amorphous InGaZnO4 (cooled at 3 K/ps), O atom (bonded to 2 Ga and 1 Zn at 1.86 to 2.00 Å), defect-free, quenched sample 3; r²SCAN with semicore states (remark: such values missed their lab check; a learned potential made the glass); quadrupole coupling C_Q of ¹⁷O: 3.19 MHz